Compound	Case	Method	Remark	Result
amorphous In-Zn oxide (In:Zn = 1:1)	12 O atoms (those within 4 Å of the defect) at an O vacancy (charge +2; the missing O was bonded to 1 In and 2 Zn; nearest metals Zn at 2.0 Å, In at 2.1 Å, Zn at 2.4 Å, Zn at 3.4 Å and Zn at 3.4 Å)	DFT-r2SCAN	not checked against measurements; a learned potential made the glass; includes a lasting rearrangement of the glass; without the cell's charged background, about 0.2 eV higher per unit of positive charge	mean initial-state O 1s binding-energy shift (relative to the same atoms without the defect) 0.22 eV
Ga-Zn-O in the amorphous phase (Ga:Zn at. ratio 1:1)	90 O atoms, defect-free, quenched sample 7	DFT-r2SCAN	not checked against measurements; a learned potential made the glass	mean initial-state O 1s binding-energy shift (of the 35 bonded to 2 Ga and 1 Zn, relative to the mean of all) 0.02 eV; mean initial-state O 1s binding-energy shift (of the 11 bonded to 2 Ga and 2 Zn, relative to the mean of all) 0.12 eV; mean initial-state O 1s binding-energy shift (of the 9 bonded to 3 Ga, relative to the mean of all) 0.14 eV; mean initial-state O 1s binding-energy shift (of the 16 bonded to 1 Ga and 2 Zn, relative to the mean of all) -0.33 eV; mean initial-state O 1s binding-energy shift (of the 15 bonded to 1 Ga and 3 Zn, relative to the mean of all) 0.18 eV; mean initial-state O 1s binding-energy shift (of the 4 bonded to 4 Zn, relative to the mean of all) -0.21 eV
amorphous phase of InGaZnO₄ (3 K/ps quench)	14 O atoms (those within 4 Å of the defect) at interstitial H (charge -1; as H on metal; nearest metals In at 1.8 Å, Zn at 2.5 Å, Ga at 2.9 Å, In at 3.1 Å and Ga at 3.1 Å)	DFT-r2SCAN	not checked against measurements; a learned potential made the glass; usually not the lowest form at this charge; includes a lasting rearrangement of the glass; without the cell's charged background, about 0.2 eV higher per unit of positive charge	mean initial-state O 1s binding-energy shift (relative to the same atoms without the defect) -0.21 eV